{"compound": "copper", "system": "Ta_Cu center, 1/27 substitution", "method": "r²SCAN", "density of states within about 0.4 eV of the Fermi level [states/eV per atom]": 0.422}
{"compound": "Al8PdTi2", "space_group": "P4/mmm, #123", "method": "r²SCAN+rVV10", "density of states within about 0.4 eV of the Fermi level [states/eV per atom]": 0.453}
{"compound": "Cu5Sb", "space_group": "C2/m, #12", "system": "As_Sb center, 1/6 substitution", "method": "r²SCAN", "density of states within about 0.4 eV of the Fermi level [states/eV per atom]": 0.263}
{"compound": "ScNbGe", "space_group": "I4/mmm", "method": "HSE06", "density of states within about 0.4 eV of the Fermi level [states/eV per atom]": 0.679}